Calculated properties

Calculations on the (11-20) CaF2NRbSr surface (P3m1, trigonal) with r²SCAN yield a surface formation energy of 0.61 J/m2.
With HSEsol, we obtain for Al3Be2Cu5Y2 (C2/m, monoclinic) a density of 5.60 g/cm³ and an E_hull (compound itself excluded from the hull) of 14 meV/atom.
Calculations on K2SiO3 (Cmcm) with HSE yield a calculated bandgap energy of 5.48 eV.
Calculations on the (0001) AsRa2 surface (P-3m1, trigonal) with r2SCAN+rVV10 yield a surface formation energy of 0.23 J/m2.
Calculations on AsCaGe (Cmcm, orthorhombic) with r2SCAN+rVV10 yield a density of 4.20 g/cm³, an E_hull (compound itself excluded from the hull) of 108 meV/atom, an atomisation energy per atom of 3.87 eV per atom and a DOS at the Fermi level of 0.16 per eV per atom.
Calculations on Sb2ZnZr5 (C2, monoclinic) with r2SCAN+rVV10 yield a density of 7.49 g/cm³, an E_hull (compound itself excluded from the hull) of 29 meV/atom, an atomisation energy per atom of 5.31 eV per atom and a DOS at the Fermi level of 0.58 per eV per atom.
Calculations on the (1 0 1) AlCo2SiTi2 surface (P2_1/m, monoclinic) with r²SCAN yield an E_vac − E_F of 3.84 eV.
With r2SCAN+rVV10, we obtain for ClI2La (P2_1/m, monoclinic) a density of 5.21 g/cm³, an E_hull (compound itself excluded from the hull) of 5 meV/atom and an atomisation energy per atom of 4.25 eV per atom.
Calculations on BaCu2SnS4 (Ama2) with r²SCAN yield an average volume per atom of 23.5 Å3/atom.
Calculations on P2Rh2Tm (I4/mmm, tetragonal) with r²SCAN yield a bulk elastic modulus of 187 GPa.
Calculations on Cd4Cl2S3 (I-4m2, tetragonal) with r2SCAN+rVV10 yield a formation energy per atom of -0.96 eV per atom.
With r²SCAN, we obtain for dinickel silicide (Ni2Si) (Pnma, orthorhombic) a charge-current spin polarization P_j (majority spin positive) of 0.00 %, a ħω_p (minimum over directions) of 4.16 eV, a maximum plasma frequency over all directions of 4.50 eV, a ρ_0λ of 11.6 10⁻¹⁶ Ω m², a ρλ along the best axis of 10.5 10⁻¹⁶ Ω m² and a ρλ along the worst axis of 12.9 10⁻¹⁶ Ω m².
With G₀W₀@HSE06 with spin-orbit coupling, we obtain for tricadmium silicate (Cd3SiO5) (P4/nmm, tetragonal) (start: HSE06) a calculated bandgap energy of 3.33 eV.
With DD-RSH-CAM, as a correction to r2SCAN, we obtain for the (110) surface of Ba(N3)2 (Fddd) an IP (DD-RSH-CAM, most stable surface) of 8.07 eV and an electron affinity (EA) from the DD-RSH-CAM hybrid functional of 1.19 eV.
Calculations on C2MgN2Ti3 (R-3m, rhombohedral) with r²SCAN yield a shear modulus of 182 GPa and a tensile modulus of 435 GPa.
With r²SCAN, we obtain for the (101) surface of Hf3TiO6 (Cmm2) a surface formation energy of 1.65 J/m2.
With r²SCAN, we obtain for Ca6Nb16O32Rb (P2, monoclinic) a density of 5.16 g/cm³, an E_hull (compound itself excluded from the hull) of 46 meV/atom, an atomisation energy per atom of 6.59 eV per atom and a DOS at the Fermi level of 0.11 per eV per atom.
With r²SCAN, we obtain for the (10-14) C3CrTi2 surface (P6_3/mmc, hexagonal) an E_vac − E_F of 4.21 eV.
Calculations on MgZn2TeSe2 (Cmc21) with HSE yield a calculated bandgap energy of 2.82 eV.
Calculations on CoIrSi2 (P2_1/m, monoclinic) with r²SCAN yield a formation energy per atom of -0.56 eV per atom.
With a learned potential, on slabs that it relaxed and DFT didn't, we obtain for K5Se2Te (I4/m, tetragonal) an average surface energy of the equilibrium crystal shape from slabs relaxed with a machine-learned potential rather than DFT of 0.27 J/m2, a fractional contribution of the dominant facet family to the Wulff surface area, using MLFF-relaxed rather than DFT-relaxed slabs of 49 %, an equilibrium crystal shape (ECS) flatness (slabs relaxed by ML potential, not DFT) of 1.19, an elongation of the equilibrium crystal shape from slabs relaxed with a machine-learned potential rather than DFT of 1 and a Wulff shape sphericity (MLIP-relaxed slabs, no DFT relaxation) of 0.90.
Calculations on MnFeCo2 (P4/nmm) with r²SCAN yield a charge-current spin polarization P_j (majority spin positive) of 0.00 %, a ħω_p (minimum over directions) of 0.49 eV, a maximum plasma frequency over all directions of 4.52 eV, a ρ_0λ of 16.9 10⁻¹⁶ Ω m², a ρλ along the best axis of 11.4 10⁻¹⁶ Ω m² and a ρλ along the worst axis of 718.2 10⁻¹⁶ Ω m².
Calculations on C15LiNb12S6Ta6 (P31m, trigonal) with r²SCAN yield a net spin moment of 0.00 Bohr magnetons per atom.
With r2SCAN+rVV10, against HSE06's band edges, we obtain for a H_i center in In2Te5Zn2 (C2, monoclinic) a donor level below the CBM of 0.77 eV, an acceptor level above the VBM of 0.96 eV, a deepest defect level measured from the nearest band edge of 0.77 eV and a formation energy of H_i⁺ at the VBM of 0.81 eV.